Computed values

| formula | space group | theory | result |
|---|---|---|---|
| AgTeO$_4$ | No. 10 | r2SCAN+rVV10 shifted to the HSE06 gap | index of refraction for b-polarized light (589 nm) 1.70; n(589 nm) at 48° from the a axis 1.24; n(589 nm) at 38° from c 2.06 |
| CdIn$_2$Cl$_2$F$_2$ | No. 12 | r2SCAN+rVV10 shifted to the HSE06 gap | n(589 nm) at 51° from c 2.06; n(589 nm) at 32° from the a axis 2.23; index of refraction for b-polarized light (589 nm) 2.32 |
| Cs$_2$LaNpS$_4$ | No. 164 | r2SCAN+rVV10 shifted to the HSE06 gap | refractive index at 589 nm (E ⊥ c) 2.59; real part of the refractive index for E ∥ c at 589 nm 2.22 |
| V$_3$OF$_5$ | No. 12 | r2SCAN+U shifted to the HSE06 gap | n(589 nm) at 19° from the a axis 1.05; n(589 nm) at 40° from c 1.33; index of refraction for b-polarized light (589 nm) 1.63 |
| Tl2UGeS4 | P2/m | r2SCAN+rVV10 shifted to the HSE06 gap | refractive index at 589 nm for light polarized nearly perpendicular to the ab plane 3.13; n(589 nm) at 7° from the a axis 3.21; index of refraction for b-polarized light (589 nm) 3.43 |
| V(SO$_4$)$_2$ | No. 1 | r2SCAN+U shifted to the HSE06 gap | n(589 nm) at 42° from the a axis 2.00; refractive index at 589 nm for light polarized at 38° to b 2.06; n(589 nm) at 13° from c 2.17 |
| BaCd2As2S6 | Cmce | r2SCAN+rVV10 shifted to the HSE06 gap | n$_a$(589 nm) 2.74; index of refraction for b-polarized light (589 nm) 2.61; real part of the refractive index for E ∥ c at 589 nm 2.59 |
| TlNiGaO4 | Imma | r2SCAN+U shifted to the HSE06 gap | n$_a$(589 nm) 2.23; index of refraction for b-polarized light (589 nm) 2.23; real part of the refractive index for E ∥ c at 589 nm 2.25 |